[MoCl2(OH)4]²⁻ in aqueous solution, octahedral, triplet by B3LYP-D4/C-PCM with no outer waters -> highest harmonic wavenumber 3770 cm-1
aqueous [MoCl2(H2O)4]⁺, octahedral, quartet by B3LYP-D4/C-PCM with no outer waters -> highest harmonic wavenumber 3788 cm-1
[FeI(H2O)5]²⁺(aq), octahedral, sextet by B3LYP-D4/C-PCM with no outer waters -> highest harmonic wavenumber 3810 cm-1
[Cu(C3H2O4)2(H2O)]3− in water, T-shaped, singlet, ligand bound by 2 carboxyl O; ligand, in any protonation state: malonate by B3LYP-D4/C-PCM with no outer waters -> highest harmonic wavenumber 3486 cm-1
[VO2(C2O4)(H2O)]- in aqueous media, distorted trigonal bipyramidal, singlet, ligand bound by 2 carboxyl O; ligand, in any protonation state: oxalate by B3LYP-D4/C-PCM with no outer waters -> highest harmonic wavenumber 3801 cm-1
aqueous [TiF2(H2O)4]⁺, octahedral, doublet by B3LYP-D4/C-PCM with no outer waters -> highest harmonic wavenumber 3818 cm-1
[In(C2H8N2)(H2O)4]³⁺ complex in water, octahedral, singlet, ligand bound by 2 amine N; ligand, in any protonation state: ethylenediamine by B3LYP-D4/C-PCM with no outer waters -> highest harmonic wavenumber 3799 cm-1
[Al(C2O4)2(H2O)2]- in aqueous media, octahedral, singlet, ligand bound by 4 carboxyl O; ligand, in any protonation state: oxalate by B3LYP-D4/C-PCM with no outer waters -> highest harmonic wavenumber 3804 cm-1
aqueous [Hf(C2H5O7P2)(OH)(H2O)3], pentagonal bipyramidal, singlet, ligand bound by 3 phosphoryl O, protonated at alcohol O and phosphoryl O; ligand, in any protonation state: 1-hydroxyethane-1,1-diphosphonate by B3LYP-D4/C-PCM with no outer waters -> highest harmonic wavenumber 3908 cm-1
aqueous [In(C2O4)(H2O)4]⁺, octahedral, singlet, ligand bound by 2 carboxyl O; ligand, in any protonation state: oxalate by B3LYP-D4/C-PCM with no outer waters -> highest harmonic wavenumber 3796 cm-1
aqueous [MoF5(H2O)]⁻, octahedral, triplet by B3LYP-D4/C-PCM with no outer waters -> highest harmonic wavenumber 3797 cm-1
aqueous species Ce(C2O4)(H2O)6⁺, dodecahedral, doublet, ligand bound by 2 carboxyl O; ligand, in any protonation state: oxalate by B3LYP-D4/C-PCM with no outer waters -> highest harmonic wavenumber 3840 cm-1
[Ru(NCS)(H2O)5]²⁺(aq), octahedral, doublet, ligand bound by 1 N; ligand, in any protonation state: thiocyanate by B3LYP-D4/C-PCM with no outer waters -> highest harmonic wavenumber 3786 cm-1
aqueous species Zn(HO2)(H2O)5⁺, octahedral, singlet, ligand bound by 1 O, protonated at O; ligand, in any protonation state: peroxide by B3LYP-D4/C-PCM with no outer waters -> highest harmonic wavenumber 3831 cm-1
neutral complex [TeCl(OH)3(H2O)2] in water, distorted octahedral, singlet by B3LYP-D4/C-PCM with no outer waters -> highest harmonic wavenumber 3832 cm-1
[Ru(N2H4)(H2O)5]³⁺ complex in water, octahedral, doublet, ligand bound by 1 amine N; ligand, in any protonation state: hydrazine by B3LYP-D4/C-PCM with no outer waters -> highest harmonic wavenumber 3786 cm-1